Calculated properties

r2SCAN ΔSCF gives Nb_{Si} in β-Si₃N₄ (charge +1, atom: N with 2 Si at 1.75 Å and 1 Nb at 1.92 Å, 1.9 Å from the defect) (remark: such values missed their lab check) a core-level N 1s binding-energy shift (relative to the same site in the perfect crystal) of 0.60 eV, a core-level N 1s binding-energy shift (relative to the mean over N's sites in the perfect crystal) of 0.70 eV, an initial-state part of the N 1s shift (relative to the same site in the perfect crystal) of 1.10 eV and a final-state (screening) part of the N 1s shift (relative to the same site in the perfect crystal) of -0.50 eV. HSE06 ΔSCF on r2SCAN geometries predicts that a V_{O}-N_{O} pair in monoclinic HfO₂ (charge +3, on the O site with 3 Hf at 2.04 to 2.14 Å, atom: N with 1 O at 1.53 Å and 3 Hf at 2.15 to 2.33 Å, part of the defect) (remark: such values missed their lab check) has a core-level N 1s binding-energy shift (relative to N on O's site at charge -1) of 3.28 eV. r2SCAN ΔSCF on HSE06 geometries predicts that an N atom (bonded to 2 Si at 1.63 to 1.65 Å with an angle of 127°; 0.0 Å from the defect's centre; 0.3 Å into the amorphous Si3N4 from the interface) at an N dangling bond (backed by two Si) (charge -1; 0.3 Å into the amorphous Si3N4 from the interface) in a stack of Si3N4 on Si(001) (remark: atoms' shifts narrowly missed their lab check; one small model of the interface) has a core-level N 1s binding-energy shift (relative to the mean line inside the amorphous Si3N4 without the defect) of -2.57 eV. r2SCAN ΔSCF predicts that Zn_{Ga} in GaN (charge -1, atom: N with 3 Ga at 1.91 to 1.92 Å and 1 Zn at 2.02 Å, 2.0 Å from the defect) (remark: such values missed their lab check) has a core-level N 1s binding-energy shift (relative to the perfect crystal) of -0.87 eV, an initial-state part of the N 1s shift (relative to the perfect crystal) of -0.87 eV and a final-state (screening) part of the N 1s shift (relative to the perfect crystal) of 0.00 eV.